Computed values

CH2NCCH adsorbed on Ru(10-11) by detailed balance with unit sticking on r2SCAN+rVV10//rev-vdW-DF2 (remark: the same calculation in rev-vdW-DF2 missed its lab check on binding energies) → common logarithm of the desorption rate coefficient k_des in s⁻¹ at 200 °C -33.7, common logarithm of the desorption rate coefficient k_des in s⁻¹ at 300 °C -24.5, common logarithm of the desorption rate coefficient k_des in s⁻¹ at 400 °C -18.0
Ir(111) with adsorbed BH2OC(CF3)(CHC(CF3)(O)) by detailed balance with unit sticking on optB88-vdW//rev-vdW-DF2 (remark: the same calculation in rev-vdW-DF2 missed its lab check on binding energies; a bond is so stretched that an adsorbate may be little more than its pieces; some starts fell apart, so it may be short-lived) → common logarithm of the desorption rate coefficient k_des in s⁻¹ at 200 °C -1.7, common logarithm of the desorption rate coefficient k_des in s⁻¹ at 300 °C 1.9, common logarithm of the desorption rate coefficient k_des in s⁻¹ at 400 °C 4.4
AlH(N(CH3)2)2 adsorbed on Al-terminated Al3Ti(110) by detailed balance with unit sticking on optB88-vdW//rev-vdW-DF2 (remark: the same calculation in rev-vdW-DF2 missed its lab check on binding energies) → common logarithm of the desorption rate coefficient k_des in s⁻¹ at 200 °C -9.2, common logarithm of the desorption rate coefficient k_des in s⁻¹ at 300 °C -4.2, common logarithm of the desorption rate coefficient k_des in s⁻¹ at 400 °C -0.7
Al(CH3)2F on Al-terminated γ-TiAl(110) by detailed balance with unit sticking on rev-vdW-DF2 (remark: this method missed its lab check on binding energies) → common logarithm of the desorption rate coefficient k_des in s⁻¹ at 200 °C 4.0, common logarithm of the desorption rate coefficient k_des in s⁻¹ at 300 °C 6.4, common logarithm of the desorption rate coefficient k_des in s⁻¹ at 400 °C 8.1
MoO2F(ads) on Mo(111) by detailed balance with unit sticking on r2SCAN+rVV10//rev-vdW-DF2 (remark: the same calculation in rev-vdW-DF2 missed its lab check on binding energies) → common logarithm of the desorption rate coefficient k_des in s⁻¹ at 200 °C -57.0, common logarithm of the desorption rate coefficient k_des in s⁻¹ at 300 °C -43.7, common logarithm of the desorption rate coefficient k_des in s⁻¹ at 400 °C -34.4
Al/Sc-terminated Al3Sc(111) with adsorbed cyclo-C(CH2)CHCHCHCH by detailed balance with unit sticking on r2SCAN+rVV10//rev-vdW-DF2 (remark: the same calculation in rev-vdW-DF2 missed its lab check on binding energies) → common logarithm of the desorption rate coefficient k_des in s⁻¹ at 200 °C -9.3, common logarithm of the desorption rate coefficient k_des in s⁻¹ at 300 °C -4.6, common logarithm of the desorption rate coefficient k_des in s⁻¹ at 400 °C -1.3
Al(N(CH3)2)2F adsorbed on Al-terminated RuAl(100) by detailed balance with unit sticking on optB88-vdW//rev-vdW-DF2 (remark: the same calculation in rev-vdW-DF2 missed its lab check on binding energies) → common logarithm of the desorption rate coefficient k_des in s⁻¹ at 200 °C -16.0, common logarithm of the desorption rate coefficient k_des in s⁻¹ at 300 °C -9.7, common logarithm of the desorption rate coefficient k_des in s⁻¹ at 400 °C -5.3
CF2O adsorbed on Cu(111) by detailed balance with unit sticking on rev-vdW-DF2 (remark: this method missed its lab check on binding energies) → common logarithm of the desorption rate coefficient k_des in s⁻¹ at 200 °C 13.6, common logarithm of the desorption rate coefficient k_des in s⁻¹ at 300 °C 13.7, common logarithm of the desorption rate coefficient k_des in s⁻¹ at 400 °C 13.7
NO* on Si-terminated Mo3Si(110) by detailed balance with unit sticking on r2SCAN+rVV10//rev-vdW-DF2 (remark: the same calculation in rev-vdW-DF2 missed its lab check on binding energies) → common logarithm of the desorption rate coefficient k_des in s⁻¹ at 200 °C -6.3, common logarithm of the desorption rate coefficient k_des in s⁻¹ at 300 °C -2.4, common logarithm of the desorption rate coefficient k_des in s⁻¹ at 400 °C 0.3
C2H2/C54-TiSi2(111) (Si-terminated) by detailed balance with unit sticking on rev-vdW-DF2 (remark: this method missed its lab check on binding energies) → common logarithm of the desorption rate coefficient k_des in s⁻¹ at 200 °C -8.4, common logarithm of the desorption rate coefficient k_des in s⁻¹ at 300 °C -3.9, common logarithm of the desorption rate coefficient k_des in s⁻¹ at 400 °C -0.8
WOCl2(ads) on W(110) by detailed balance with unit sticking on optB88-vdW//rev-vdW-DF2 (remark: the same calculation in rev-vdW-DF2 missed its lab check on binding energies; some starts fell apart, so it may be short-lived) → common logarithm of the desorption rate coefficient k_des in s⁻¹ at 200 °C -35.0, common logarithm of the desorption rate coefficient k_des in s⁻¹ at 300 °C -25.7, common logarithm of the desorption rate coefficient k_des in s⁻¹ at 400 °C -19.2
adsorbed CH3I on the Ru/Si-terminated (110) surface of CsCl-type RuSi by detailed balance with unit sticking on r2SCAN+rVV10//rev-vdW-DF2 (remark: the same calculation in rev-vdW-DF2 missed its lab check on binding energies) → common logarithm of the desorption rate coefficient k_des in s⁻¹ at 200 °C 5.9, common logarithm of the desorption rate coefficient k_des in s⁻¹ at 300 °C 7.5, common logarithm of the desorption rate coefficient k_des in s⁻¹ at 400 °C 8.5
NH3 on the mixed aluminum/nickel-terminated NiAl (110) surface by detailed balance with unit sticking on optB88-vdW//rev-vdW-DF2 (remark: the same calculation in rev-vdW-DF2 missed its lab check on binding energies) → common logarithm of the desorption rate coefficient k_des in s⁻¹ at 200 °C 6.6, common logarithm of the desorption rate coefficient k_des in s⁻¹ at 300 °C 8.0, common logarithm of the desorption rate coefficient k_des in s⁻¹ at 400 °C 9.0
NbI5* on Si-terminated NbSi2(10-12) by detailed balance with unit sticking on rev-vdW-DF2 (remark: this method missed its lab check on binding energies; some starts fell apart, so it may be short-lived) → common logarithm of the desorption rate coefficient k_des in s⁻¹ at 200 °C -18.7, common logarithm of the desorption rate coefficient k_des in s⁻¹ at 300 °C -12.3, common logarithm of the desorption rate coefficient k_des in s⁻¹ at 400 °C -7.9
SiCl3N(C(CH3)(NCH3))(CH3) adsorbed on Ni/Si-terminated NiSi(111) by detailed balance with unit sticking on rev-vdW-DF2 (remark: this method missed its lab check on binding energies; a lower, chelated state may have been missed) → common logarithm of the desorption rate coefficient k_des in s⁻¹ at 200 °C 7.8, common logarithm of the desorption rate coefficient k_des in s⁻¹ at 300 °C 10.0, common logarithm of the desorption rate coefficient k_des in s⁻¹ at 400 °C 11.5
HN(CH3)2 on the mixed nitrogen/titanium-terminated TiN (100) surface by detailed balance with unit sticking on r2SCAN+rVV10//rev-vdW-DF2 (remark: the same calculation in rev-vdW-DF2 missed its lab check on binding energies) → common logarithm of the desorption rate coefficient k_des in s⁻¹ at 200 °C 5.6, common logarithm of the desorption rate coefficient k_des in s⁻¹ at 300 °C 7.5, common logarithm of the desorption rate coefficient k_des in s⁻¹ at 400 °C 8.8
AlH2(hfac) adsorbed on Al-terminated θ-CuAl2(001), hfac: hexafluoroacetylacetonate by detailed balance with unit sticking on r2SCAN+rVV10//rev-vdW-DF2 (remark: the same calculation in rev-vdW-DF2 missed its lab check on binding energies) → common logarithm of the desorption rate coefficient k_des in s⁻¹ at 200 °C -12.5, common logarithm of the desorption rate coefficient k_des in s⁻¹ at 300 °C -7.0, common logarithm of the desorption rate coefficient k_des in s⁻¹ at 400 °C -3.1
Ta(CH3)3Cl2* on Si-terminated TaSi2(10-12) by detailed balance with unit sticking on rev-vdW-DF2 (remark: this method missed its lab check on binding energies) → common logarithm of the desorption rate coefficient k_des in s⁻¹ at 200 °C 9.2, common logarithm of the desorption rate coefficient k_des in s⁻¹ at 300 °C 11.3, common logarithm of the desorption rate coefficient k_des in s⁻¹ at 400 °C 12.8
CH3NCH2* on Si-terminated IrSi(011) (setting with b < a < c) by detailed balance with unit sticking on optB88-vdW//rev-vdW-DF2 (remark: the same calculation in rev-vdW-DF2 missed its lab check on binding energies) → common logarithm of the desorption rate coefficient k_des in s⁻¹ at 200 °C 0.7, common logarithm of the desorption rate coefficient k_des in s⁻¹ at 300 °C 3.6, common logarithm of the desorption rate coefficient k_des in s⁻¹ at 400 °C 5.6
SiF2I2* on Si-terminated PtSi(011) (setting with b < a < c) by detailed balance with unit sticking on rev-vdW-DF2 (remark: this method missed its lab check on binding energies) → common logarithm of the desorption rate coefficient k_des in s⁻¹ at 200 °C 12.6, common logarithm of the desorption rate coefficient k_des in s⁻¹ at 300 °C 13.2, common logarithm of the desorption rate coefficient k_des in s⁻¹ at 400 °C 13.7
SiCl2 on the Sc/Si-terminated ScSi(010) surface (c < a < b setting) by detailed balance with unit sticking on RPBE//rev-vdW-DF2 (remark: the same calculation in rev-vdW-DF2 missed its lab check on binding energies) → common logarithm of the desorption rate coefficient k_des in s⁻¹ at 200 °C -7.9, common logarithm of the desorption rate coefficient k_des in s⁻¹ at 300 °C -3.7, common logarithm of the desorption rate coefficient k_des in s⁻¹ at 400 °C -0.7
Al(CH2CHCH2)(N(CH3)2)2 adsorbed on Al/Ir-terminated IrAl(110) by detailed balance with unit sticking on RPBE//rev-vdW-DF2 (remark: the same calculation in rev-vdW-DF2 missed its lab check on binding energies) → common logarithm of the desorption rate coefficient k_des in s⁻¹ at 200 °C 7.2, common logarithm of the desorption rate coefficient k_des in s⁻¹ at 300 °C 9.8, common logarithm of the desorption rate coefficient k_des in s⁻¹ at 400 °C 11.6
CH3C(CH2)OH(ads) on Co(0001) by detailed balance with unit sticking on rev-vdW-DF2 (remark: this method missed its lab check on binding energies) → common logarithm of the desorption rate coefficient k_des in s⁻¹ at 200 °C 5.7, common logarithm of the desorption rate coefficient k_des in s⁻¹ at 300 °C 7.8, common logarithm of the desorption rate coefficient k_des in s⁻¹ at 400 °C 9.3
CH4 adsorbed on Co/Si-terminated CoSi2(110) by detailed balance with unit sticking on rev-vdW-DF2 (remark: this method missed its lab check on binding energies) → common logarithm of the desorption rate coefficient k_des in s⁻¹ at 200 °C 11.2, common logarithm of the desorption rate coefficient k_des in s⁻¹ at 300 °C 11.3, common logarithm of the desorption rate coefficient k_des in s⁻¹ at 400 °C 11.3
CH3C(CH2)NH2 adsorbed at the Ni-terminated (100) face of δ-Ni2Si, with axes b < a < c by detailed balance with unit sticking on rev-vdW-DF2 (remark: this method missed its lab check on binding energies) → common logarithm of the desorption rate coefficient k_des in s⁻¹ at 200 °C -1.0, common logarithm of the desorption rate coefficient k_des in s⁻¹ at 300 °C 2.3, common logarithm of the desorption rate coefficient k_des in s⁻¹ at 400 °C 4.6
Si3H8 adsorbed on Co/Si-terminated CoSi(100) by detailed balance with unit sticking on optB88-vdW//rev-vdW-DF2 (remark: the same calculation in rev-vdW-DF2 missed its lab check on binding energies; an adsorbate has partly split; some starts fell apart, so it may be short-lived) → common logarithm of the desorption rate coefficient k_des in s⁻¹ at 200 °C -14.1, common logarithm of the desorption rate coefficient k_des in s⁻¹ at 300 °C -8.3, common logarithm of the desorption rate coefficient k_des in s⁻¹ at 400 °C -4.3
adsorbed CH3CCH on ε-TaN(10-11) (N termination) by detailed balance with unit sticking on rev-vdW-DF2 (remark: this method missed its lab check on binding energies) → common logarithm of the desorption rate coefficient k_des in s⁻¹ at 200 °C -19.3, common logarithm of the desorption rate coefficient k_des in s⁻¹ at 300 °C -12.8, common logarithm of the desorption rate coefficient k_des in s⁻¹ at 400 °C -8.3
cyclo-CH(CH2CH3)CH2CH2CH2CH2 adsorbed on Ni(111) by detailed balance with unit sticking on r2SCAN+rVV10//rev-vdW-DF2 (remark: the same calculation in rev-vdW-DF2 missed its lab check on binding energies) → common logarithm of the desorption rate coefficient k_des in s⁻¹ at 200 °C 7.3, common logarithm of the desorption rate coefficient k_des in s⁻¹ at 300 °C 8.9, common logarithm of the desorption rate coefficient k_des in s⁻¹ at 400 °C 10.0
SiI3CH2CHCH2* on Si-terminated NiSi2(111) by detailed balance with unit sticking on optB88-vdW//rev-vdW-DF2 (remark: the same calculation in rev-vdW-DF2 missed its lab check on binding energies) → common logarithm of the desorption rate coefficient k_des in s⁻¹ at 200 °C 5.5, common logarithm of the desorption rate coefficient k_des in s⁻¹ at 300 °C 8.0, common logarithm of the desorption rate coefficient k_des in s⁻¹ at 400 °C 9.7
MoF5 adsorbed on Si-terminated hexagonal MoSi2(10-11) by detailed balance with unit sticking on r2SCAN+rVV10//rev-vdW-DF2 (remark: the same calculation in rev-vdW-DF2 missed its lab check on binding energies; the surface itself rearranges) → common logarithm of the desorption rate coefficient k_des in s⁻¹ at 200 °C -11.8, common logarithm of the desorption rate coefficient k_des in s⁻¹ at 300 °C -6.4, common logarithm of the desorption rate coefficient k_des in s⁻¹ at 400 °C -2.7
NH3 on the mixed aluminum/cobalt-terminated CoAl (110) surface by detailed balance with unit sticking on RPBE//rev-vdW-DF2 (remark: the same calculation in rev-vdW-DF2 missed its lab check on binding energies) → common logarithm of the desorption rate coefficient k_des in s⁻¹ at 200 °C 11.3, common logarithm of the desorption rate coefficient k_des in s⁻¹ at 300 °C 12.0, common logarithm of the desorption rate coefficient k_des in s⁻¹ at 400 °C 12.5
CH2NH adsorbed on Al/Rh-terminated RhAl(110) by detailed balance with unit sticking on rev-vdW-DF2 (remark: this method missed its lab check on binding energies) → common logarithm of the desorption rate coefficient k_des in s⁻¹ at 200 °C 3.8, common logarithm of the desorption rate coefficient k_des in s⁻¹ at 300 °C 6.2, common logarithm of the desorption rate coefficient k_des in s⁻¹ at 400 °C 7.9